{"formula": "Rh(hfac)(CO) adsorbed on Rh(211)", "case": "hfac: hexafluoroacetylacetonate", "xc": "rev-vdW-DF2", "net adsorbate charge (Bader partitioning of the electron density) [e]": -0.81, "adsorbate-induced work function change, one adsorbate per 1.78 nm² [eV]": 0.47, "harmonic ν_max of the adsorbate [cm-1]": 3072}
{"formula": "MeOH adsorbed on bare α-Al2O3(0001)", "case": "coverage 0.73 per nm², intact", "xc": "r2SCAN+rVV10", "Bader net charge on the adsorbed molecule or its fragments [e]": 0.01, "vacuum level shift upon adsorption [eV]": -0.54}
{"formula": "CCC adsorbed on the Al/Sc-terminated Al3Sc(111) surface", "xc": "rev-vdW-DF2", "net adsorbate charge (Bader partitioning of the electron density) [e]": -2.98, "adsorbate-induced work function change, one adsorbate per 1.16 nm² [eV]": 0.18, "harmonic ν_max of the adsorbate [cm-1]": 1608}
{"formula": "HF/a-InGaZnO4, clean amorphous surface", "case": "coverage 0.86 per nm², intact", "xc": "r2SCAN+rVV10", "remark": "one small patch, and a learned potential made the glass; at best metastable, as a reacted form is lower in r2SCAN+rVV10", "Bader net charge on the adsorbed molecule or its fragments [e]": -0.10, "vacuum level shift upon adsorption [eV]": 0.15}
{"formula": "tricarbonyl(2,3-dimethylbutadiene)ruthenium adsorbed on bare Co(0001)", "case": "coverage 0.68 per nm², intact", "xc": "r2SCAN+rVV10", "Bader net charge on the adsorbed molecule or its fragments [e]": -1.36, "work function change upon adsorption [eV]": -0.83, "absolute value of the Hirshfeld magnetic moment on the adsorbate [Bohr magnetons]": 0.39}
{"formula": "C2H6 adsorbed on Si0.5Ge0.5(100)-(2×1), with one Cl on each dimer atom", "case": "coverage 0.82 per nm², intact", "xc": "r2SCAN+rVV10", "remark": "one random arrangement of the alloy", "Bader net charge on the adsorbed molecule or its fragments [e]": 0.00, "vacuum level shift upon adsorption [eV]": -0.01}
{"formula": "cyclo[BBB] adsorbed on Ru(0001)", "xc": "rev-vdW-DF2", "remark": "some starts fell apart, so it may be short-lived", "net adsorbate charge (Bader partitioning of the electron density) [e]": -0.24, "adsorbate-induced work function change, one adsorbate per 1.02 nm² [eV]": -0.03, "harmonic ν_max of the adsorbate [cm-1]": 778}
{"formula": "N2H4 adsorbed on (110)-oriented Mo precovered with ethylbenzene at 1.1 × 10¹⁴ molecules/cm²", "case": "1.75 nm² cell, PhEt: ethylbenzene", "xc": "rev-vdW-DF2", "net adsorbate charge (Bader partitioning of the electron density) [e]": 0.00, "adsorption-induced work function change [eV]": -0.48, "harmonic ν_max of the adsorbate [cm-1]": 3326}
{"formula": "EtSH adsorbed on hydroxylated bixbyite Y2O3(111), with 3.1 bridging OH per nm²", "case": "coverage 0.52 per nm², intact", "xc": "r2SCAN+rVV10", "remark": "at best metastable, as a reacted form is lower in r2SCAN+rVV10", "Bader net charge on the adsorbed molecule or its fragments [e]": -0.06, "vacuum level shift upon adsorption [eV]": -0.10}
{"formula": "AlMe2Cl adsorbed on bare Ti(0001)", "case": "coverage 0.84 per nm², intact", "xc": "r2SCAN+rVV10", "remark": "the slab's magnetism is unchecked; the slab's magnetism is probably much exaggerated; at best metastable, as a reacted form is lower in r2SCAN+rVV10; some Bader basins are ill defined", "Bader net charge on the adsorbed molecule or its fragments [e]": -1.97}
{"formula": "atomic Si adsorbed on Si-terminated hexagonal MoSi2(10-11)", "xc": "rev-vdW-DF2", "net adsorbate charge (Bader partitioning of the electron density) [e]": -0.01, "adsorbate-induced work function change, one adsorbate per 1.07 nm² [eV]": -0.01, "harmonic ν_max of the adsorbate [cm-1]": 283}
{"formula": "Al(C2H5)(CH3)(ads) on Al3Ta(110) with Al termination", "xc": "rev-vdW-DF2", "net adsorbate charge (Bader partitioning of the electron density) [e]": 0.01, "adsorbate-induced work function change, one adsorbate per 1.4 nm² [eV]": 0.09, "harmonic ν_max of the adsorbate [cm-1]": 2990}
{"formula": "Mo(NH2)(HF)F5 on β-Mo2N(001) with both Mo and N atoms in the terminating layer", "xc": "rev-vdW-DF2", "remark": "some starts fell apart, so it may be short-lived", "net adsorbate charge (Bader partitioning of the electron density) [e]": -1.40, "adsorbate-induced work function change, one adsorbate per 1.08 nm² [eV]": 0.79, "harmonic ν_max of the adsorbate [cm-1]": 3410}
{"formula": "Al-terminated Al3Ti(110) slab with adsorbed cyclo[CH2CH2CH2CH2CH]", "xc": "rev-vdW-DF2", "net adsorbate charge (Bader partitioning of the electron density) [e]": -0.72, "adsorbate-induced work function change, one adsorbate per 1.4 nm² [eV]": -0.03, "harmonic ν_max of the adsorbate [cm-1]": 2991}
{"formula": "AlMe2(OiPr) adsorbed on bare W(110)", "case": "coverage 0.88 per nm², intact", "xc": "r2SCAN+rVV10", "remark": "at best metastable, as a reacted form is lower in r2SCAN+rVV10", "Bader net charge on the adsorbed molecule or its fragments [e]": 0.01, "work function change upon adsorption [eV]": -0.86}
{"formula": "Cr(CO)6 adsorbed on monolayer MoS2 (freestanding)", "case": "coverage 0.72 per nm², intact", "xc": "r2SCAN+rVV10", "Bader net charge on the adsorbed molecule or its fragments [e]": -0.02, "vacuum level shift upon adsorption [eV]": -0.02}
{"formula": "TiI4 adsorbed on Si-terminated C54-TiSi2(111) precovered with 8.8 Si per nm²", "case": "1.36 nm² cell", "xc": "rev-vdW-DF2", "net adsorbate charge (Bader partitioning of the electron density) [e]": -0.13, "adsorption-induced work function change [eV]": 0.38, "harmonic ν_max of the adsorbate [cm-1]": 275}
{"formula": "atomic Cl adsorbed on Al-terminated θ-CuAl2(001) precovered with 8.2 Cl per nm²", "case": "1.46 nm² cell", "xc": "rev-vdW-DF2", "remark": "the surface itself rearranges", "net adsorbate charge (Bader partitioning of the electron density) [e]": -0.84, "adsorption-induced work function change [eV]": 0.12, "harmonic ν_max of the adsorbate [cm-1]": 263}
{"formula": "adsorbed SiH3Cl on alpha-quartz SiO2(0001), 9.7 geminal SiOH/nm²", "case": "coverage 0.70 per nm², intact", "xc": "r2SCAN+rVV10", "Bader net charge on the adsorbed molecule or its fragments [e]": 0.01, "vacuum level shift upon adsorption [eV]": -0.16}
{"formula": "Ta(CO)3 adsorbed on N-terminated ε-TaN(10-11)", "xc": "rev-vdW-DF2", "net adsorbate charge (Bader partitioning of the electron density) [e]": -1.22, "adsorbate-induced work function change, one adsorbate per 1.12 nm² [eV]": 0.52, "harmonic ν_max of the adsorbate [cm-1]": 1972}
{"formula": "Zr(OiPr)4 adsorbed on bare Cu(111)", "case": "coverage 0.67 per nm², intact", "xc": "r2SCAN+rVV10", "Bader net charge on the adsorbed molecule or its fragments [e]": -0.06, "work function change upon adsorption [eV]": -1.32}
{"formula": "MoF6/monoclinic WO3(001) adsorption system, bare surface", "case": "coverage 0.92 per nm², intact", "xc": "r2SCAN+rVV10", "Bader net charge on the adsorbed molecule or its fragments [e]": 0.00, "vacuum level shift upon adsorption [eV]": -0.57}
{"formula": "SiH4 adsorbed on fluorinated wurtzite ZnO(0001), with 5.6 bridging F per nm²", "case": "coverage 0.92 per nm², intact", "xc": "r2SCAN+rVV10", "remark": "the slab has an unscreened polarization field; a bond of the surface opens", "Bader net charge on the adsorbed molecule or its fragments [e]": 0.32, "vacuum level shift upon adsorption [eV]": 0.02}
{"formula": "chain-C6 adsorbed on Co/Si-terminated CoSi(100)", "case": "chain-C6: a chain of bare carbon atoms", "xc": "rev-vdW-DF2", "net adsorbate charge (Bader partitioning of the electron density) [e]": -1.79, "adsorbate-induced work function change, one adsorbate per 1.17 nm² [eV]": 0.27, "harmonic ν_max of the adsorbate [cm-1]": 1931}
{"formula": "adsorbed RuCl on the aluminum-terminated (100) surface of RuAl already bearing 5.6 CH3 per square nanometer", "case": "1.07 nm² cell", "xc": "rev-vdW-DF2", "net adsorbate charge (Bader partitioning of the electron density) [e]": -1.63, "adsorption-induced work function change [eV]": -0.12, "harmonic ν_max of the adsorbate [cm-1]": 245}
{"formula": "Ti(NH3)Cp2 adsorbed on N/Ti-terminated TiN(100)", "xc": "rev-vdW-DF2", "net adsorbate charge (Bader partitioning of the electron density) [e]": 0.04, "adsorbate-induced work function change, one adsorbate per 1.34 nm² [eV]": -0.23, "harmonic ν_max of the adsorbate [cm-1]": 3435}
{"formula": "CHOH adsorbed on the Ni/Si-terminated NiSi(111) surface", "xc": "rev-vdW-DF2", "net adsorbate charge (Bader partitioning of the electron density) [e]": -1.40, "adsorbate-induced work function change, one adsorbate per 1.16 nm² [eV]": -0.48, "harmonic ν_max of the adsorbate [cm-1]": 3471}
{"formula": "CH2CHCHC on the (111) surface of nickel", "xc": "rev-vdW-DF2", "net adsorbate charge (Bader partitioning of the electron density) [e]": -0.59, "adsorbate-induced work function change, one adsorbate per 0.85 nm² [eV]": -0.75, "harmonic ν_max of the adsorbate [cm-1]": 3045}
{"formula": "CF3 on the (211) surface of iridium", "xc": "rev-vdW-DF2", "net adsorbate charge (Bader partitioning of the electron density) [e]": -0.36, "adsorbate-induced work function change, one adsorbate per 1.09 nm² [eV]": 0.35, "harmonic ν_max of the adsorbate [cm-1]": 1056}
{"formula": "MeSH adsorbed on bare Ge(100), with buckled dimers (p(2×2))", "case": "coverage 0.78 per nm², intact", "xc": "r2SCAN+rVV10", "Bader net charge on the adsorbed molecule or its fragments [e]": 0.14, "vacuum level shift upon adsorption [eV]": -0.54}
{"formula": "Hf(NMe2)4 adsorbed on hydroxylated monoclinic HfO2(-111), with 2.3 terminal OH, 2.3 bridging OH and 2.3 H2O per nm²", "case": "coverage 0.76 per nm², intact", "xc": "r2SCAN+rVV10", "remark": "at best metastable, as a reacted form is lower in r2SCAN+rVV10; a bond of the surface opens", "Bader net charge on the adsorbed molecule or its fragments [e]": 0.06, "vacuum level shift upon adsorption [eV]": -0.27}
{"formula": "octafluorocyclobutane adsorbed on hydroxylated anatase TiO2(001), with 4.7 terminal OH per nm²", "case": "coverage 0.78 per nm², intact", "xc": "r2SCAN+rVV10", "remark": "the real surface's reconstruction is left out", "Bader net charge on the adsorbed molecule or its fragments [e]": -0.03, "vacuum level shift upon adsorption [eV]": -0.07}